{"formula": "CoAl6", "sg": "C2/m", "xc": "PBE", "frequency of the lowest Γ-point optical mode (negative values denote imaginary frequencies) [cm⁻¹]": 20.98}
{"formula": "ZrSiN2F2", "sg": "Fdd2", "xc": "PBEsol", "frequency of the lowest Γ-point optical mode (negative values denote imaginary frequencies) [cm⁻¹]": 39.16}
{"formula": "WMoC", "sg": "Pna21", "xc": "MACE-MPA-0 (machine-learned potential)", "frequency of the lowest Γ-point optical mode (negative values denote imaginary frequencies) [cm⁻¹]": 85.53}
{"formula": "CdHgSSe", "sg": "P3m1", "xc": "MACE-MPA-0+D3(BJ) (machine-learned potential)", "frequency of the lowest Γ-point optical mode (negative values denote imaginary frequencies) [cm⁻¹]": 26.04}
{"formula": "CaV2As2", "sg": "P-3m1", "xc": "PBE", "frequency of the lowest Γ-point optical mode (negative values denote imaginary frequencies) [cm⁻¹]": 94.89}
{"formula": "ZrMoIr2Si2", "sg": "Pmn2_1", "xc": "MACE-MPA-0 (machine-learned potential)", "frequency of the lowest Γ-point optical mode (negative values denote imaginary frequencies) [cm⁻¹]": 79.01}
{"formula": "NbMo5", "sg": "Cmmm", "xc": "PET-MAD-S 1.6 (machine-learned potential)", "frequency of the lowest Γ-point optical mode (negative values denote imaginary frequencies) [cm⁻¹]": 68.67}
{"formula": "In4GaAs2Sb3", "sg": "R3m", "xc": "MACE-MPA-0 (machine-learned potential)", "frequency of the lowest Γ-point optical mode (negative values denote imaginary frequencies) [cm⁻¹]": 26.13}
{"formula": "Zn3SeTe2", "sg": "P3m1", "xc": "PBEsol", "frequency of the lowest Γ-point optical mode (negative values denote imaginary frequencies) [cm⁻¹]": 36.67}
{"formula": "TiVSi4", "sg": "F222", "xc": "SevenNet-0 (machine-learned potential)", "frequency of the lowest Γ-point optical mode (negative values denote imaginary frequencies) [cm⁻¹]": 147.3}
{"formula": "Zn6SeTe5", "sg": "C2", "xc": "Stillinger-Weber (force field)", "frequency of the lowest Γ-point optical mode (negative values denote imaginary frequencies) [cm⁻¹]": 70.54}
{"formula": "BaAg2TiSe4", "sg": "I222", "xc": "PET-MAD-S 1.6 (machine-learned potential)", "frequency of the lowest Γ-point optical mode (negative values denote imaginary frequencies) [cm⁻¹]": 31.29}
{"formula": "Ti2AgCu", "sg": "P4mm", "xc": "EAM (force field)", "remark": "doubtful: it relaxed to a cell whose proportions differ from the given one's by over 8%", "frequency of the lowest Γ-point optical mode (negative values denote imaginary frequencies) [cm⁻¹]": 128.7}
{"formula": "Cd2HgSTe2", "sg": "Imm2", "xc": "PET-OMat-S+D3(BJ) (machine-learned potential)", "frequency of the lowest Γ-point optical mode (negative values denote imaginary frequencies) [cm⁻¹]": 16.93}
{"formula": "FeCoO2", "sg": "P4/mmm", "xc": "MACE-MPA-0 (machine-learned potential)", "remark": "not the ground state", "frequency of the lowest Γ-point optical mode (negative values denote imaginary frequencies) [cm⁻¹]": 138.4}
{"formula": "Ti2N2ClBr", "sg": "Pmm2", "xc": "PBE+D3(BJ)", "frequency of the lowest Γ-point optical mode (negative values denote imaginary frequencies) [cm⁻¹]": 78.35}
{"formula": "LiAg2", "sg": "P-3m1", "xc": "PBEsol", "frequency of the lowest Γ-point optical mode (negative values denote imaginary frequencies) [cm⁻¹]": 58.08}
{"formula": "ordered ZnS0.4Te0.6", "sg": "R3m", "xc": "PBEsol", "frequency of the lowest Γ-point optical mode (negative values denote imaginary frequencies) [cm⁻¹]": 31.46}
{"formula": "TiMoN2", "sg": "P-3m1", "xc": "MACE-MPA-0 (machine-learned potential)", "frequency of the lowest Γ-point optical mode (negative values denote imaginary frequencies) [cm⁻¹]": 168.6}
{"formula": "ordered PtGe0.5Si0.5", "sg": "P2_1/m", "xc": "PET-OMAD-S (machine-learned potential)", "frequency of the lowest Γ-point optical mode (negative values denote imaginary frequencies) [cm⁻¹]": 30.48}
{"formula": "ordered ZrSi0.5Ge0.5", "sg": "P2_1/m", "xc": "PET-OMAD-S (machine-learned potential)", "frequency of the lowest Γ-point optical mode (negative values denote imaginary frequencies) [cm⁻¹]": 124.0}
{"formula": "Cd2HgS2Se", "sg": "P3m1", "xc": "Stillinger-Weber (force field)", "frequency of the lowest Γ-point optical mode (negative values denote imaginary frequencies) [cm⁻¹]": 57.68}
{"formula": "TiTaGeSi3", "sg": "C2", "xc": "MACE-MPA-0 (machine-learned potential)", "frequency of the lowest Γ-point optical mode (negative values denote imaginary frequencies) [cm⁻¹]": 128.4}
{"formula": "TaWMo2", "sg": "Cmm2", "xc": "PBE", "frequency of the lowest Γ-point optical mode (negative values denote imaginary frequencies) [cm⁻¹]": 99.38}
{"formula": "HfZrCu", "sg": "I4mm", "xc": "PBEsol", "frequency of the lowest Γ-point optical mode (negative values denote imaginary frequencies) [cm⁻¹]": 134.0}
{"formula": "CuNiTe2", "sg": "P-3m1", "xc": "PBE", "frequency of the lowest Γ-point optical mode (negative values denote imaginary frequencies) [cm⁻¹]": 88.99}
{"formula": "LuY2Ni3Sb3", "sg": "P3m1", "xc": "PET-OMat-S+D3(BJ) (machine-learned potential)", "frequency of the lowest Γ-point optical mode (negative values denote imaginary frequencies) [cm⁻¹]": 83.21}
{"formula": "Rb4PCl", "sg": "Pmn2_1", "xc": "PET-OMat-S (machine-learned potential)", "frequency of the lowest Γ-point optical mode (negative values denote imaginary frequencies) [cm⁻¹]": 29.09}
{"formula": "SnSiC2", "sg": "I-42d", "xc": "PBE", "frequency of the lowest Γ-point optical mode (negative values denote imaginary frequencies) [cm⁻¹]": 165.5}
{"formula": "TiSiC2", "sg": "P63mc", "xc": "PET-OMAD-S (machine-learned potential)", "frequency of the lowest Γ-point optical mode (negative values denote imaginary frequencies) [cm⁻¹]": 100.0}
{"formula": "TaSi3C4", "sg": "P3m1", "xc": "PBEsol", "frequency of the lowest Γ-point optical mode (negative values denote imaginary frequencies) [cm⁻¹]": 82.64}
{"formula": "Bi3SbS3Te3", "sg": "Cm", "xc": "PBEsol", "frequency of the lowest Γ-point optical mode (negative values denote imaginary frequencies) [cm⁻¹]": 35.52}